DFT results

formula & symmetry & system & theory & ionisation energy [eV] \\
\hline
t-ZrO$_2$ & - & (1 0 0) surface plane, 3.6 Å thick film & revPBE & 6.10 \\
chalcopyrite MgSiAs$_2$ & I$\bar{4}$2d & (1 1 0) surface plane, 8.4 Å thick film & r²SCAN+rVV10 & 5.39 \\